With r2SCAN+rVV10, we obtain for Ta3Se [P4/ncc] a cell volume per atom of 19 Å^3/atom.
With DFT-r2SCAN, we obtain for the (111) face of V₂Sc₂O₇ [No. 227] a specific surface energy of 0.9 J/m².
With r2SCAN+D4, we obtain for Ti₃Te₇ [No. 59] a magnetic moment per atom of 0.0 μB per atom.
Calculations on an O monovacancy in Y₃La₅O₁₂ [No. 24] with r2SCAN, against HSE06's band edges yield an oxygen-vacancy donor ionization energy (EC − ED) of 0.71 eV and a depth of the deepest CTL from the closest band edge of 1.76 eV.
With DFT-PBEsol, we obtain for HgAuTaTi₂C₂ [No. 10] a cell volume per atom of 14 Å^3/atom.
Calculations on Hf₁₀La₆KSe₆S₂₀ [No. 12] with DFT-r2SCAN yield a cell volume per atom of 25 Å^3/atom.
Calculations on CuNi₂Fe [No. 123] with DFT-r2SCAN yield a cell volume per atom of 11 Å^3/atom.
Calculations on Tl₂Ba₃P₄ [No. 15] with DFT-HSE06 yield a computed minimum vertical gap between the valence and conduction bands of 1.26 eV and a computed band gap including spin-orbit coupling of 1.25 eV.